Computed values

bare monoclinic ZrO2(-111), C atom (in C2F3O2; bonded to 3 F and C) of reacted CF3COOH (split into C2F3O2 (on Zr) and H (on O)), coverage 0.75 per nm² | HSE06 ΔSCF on r2SCAN+rVV10 geometries (remark: not checked against measurements; other products may be lower) | core-level C 1s binding-energy shift (relative to C bonded to 3 F and C in gaseous CF3COOH) -1.76 eV
dried amorphous SiO2, with strained, exposed Si and 1.4 free OH per nm², C atom (bonded to H, 2 C and Zr; one of 5 alike) of intact adsorbed ZrCp(NMe2)3, coverage 0.69 per nm² | HSE06 ΔSCF on r2SCAN+rVV10 geometries (remark: not checked against measurements; one small patch, and a learned potential made the glass; the surface is metastable, as it has a lower form; partly dissociated, with a bond stretched by over 18%; at best metastable, as a reacted form is lower) | core-level C 1s binding-energy shift (relative to C bonded to H, 2 C and Zr in gaseous ZrCp(NMe2)3) 1.37 eV
OH-terminated amorphous Al2O3 (7.2 OH nm⁻²), C atom (bonded to 3 H and C; 5.2 Å above the adsorbate-free surface's top heavy atom; one of 3 alike) of intact adsorbed Hf(NEtMe)4, surface coverage 0.45 nm⁻² | r2SCAN ΔSCF on r2SCAN+rVV10 geometries (remark: not checked against measurements; one small patch, and a learned potential made the glass; the surface is metastable, as it has a lower form; at best metastable, as a reacted form is lower) | core-level C 1s binding-energy shift (relative to C bonded to 3 H and C in gaseous Hf(NEtMe)4) 0.01 eV | initial-state part of the C 1s shift (relative to C bonded to 3 H and C in gaseous Hf(NEtMe)4) 0.57 eV | final-state (screening) part of the C 1s shift (relative to C bonded to 3 H and C in gaseous Hf(NEtMe)4) -0.56 eV
HfO2(-111) (monoclinic, fluorinated, F coverage 18.3 nm⁻²), C atom (bonded to 3 H and N; one of 6 alike) of intact adsorbed SiH(NMe2)3, surface coverage 0.76 nm⁻² | r2SCAN ΔSCF on r2SCAN+rVV10 geometries (remark: not checked against measurements; the surface is metastable, as it has a lower form; a bond of the surface opens) | core-level C 1s binding-energy shift (relative to C bonded to 3 H and N in gaseous SiH(NMe2)3) 1.95 eV | initial-state part of the C 1s shift (relative to C bonded to 3 H and N in gaseous SiH(NMe2)3) 2.88 eV | final-state (screening) part of the C 1s shift (relative to C bonded to 3 H and N in gaseous SiH(NMe2)3) -0.93 eV